First-principles data

| compound | symmetry | method | bulk modulus B [GPa] |
|---|---|---|---|
| CaNiSi2 | Cmcm, #63 | SevenNet-l3i5 (machine-learned potential) | 90 |